Calculated properties

| compound | space group | case | functional | remark | O Bader charge q (ground state) [e] | Bader charge difference Δq of O (defective minus pristine crystal) [e] |
|---|---|---|---|---|---|---|
| alpha-quartz SiO2 | P3221 | As on O's site, charge +1, atom: O with 2 Si at 1.66 to 1.67 Å, 2.6 Å from the defect | r²SCAN | the ground state's spin is unsure | -1.57 | 0.05 |